crystal, functional, isotropic shear modulus [GPa], isotropic Young's modulus [GPa], isotropic Poisson's ratio, elastic constant C11 [GPa], elastic constant C12 [GPa], elastic constant C13 [GPa], measured
B1 CsF, PBE+D3, 10.1, 26.5, 0.308, 44.1, 12.5, 12.5, "shear modulus = 9.61 GPa (NaCl structure, polycrystal, 298 K, Voigt-Reuss-Hill average of single-crystal constants, from single-crystal elastic constants), Young's modulus = 25.41 GPa (NaCl structure, polycrystal, 298 K, Voigt-Reuss-Hill average of single-crystal constants, from single-crystal elastic constants), Poisson's ratio = 0.323 (NaCl structure, polycrystal, 298 K, Voigt-Reuss-Hill average of single-crystal constants, from single-crystal elastic constants), C11 = 50.8 GPa (300 K), C12 = 13.8 GPa (NaCl structure)"
palmierite-type Sr₃(PO₄)₂, vdW-DF2, 39.7, 103, 0.299, 138, 61.2, 48.9, -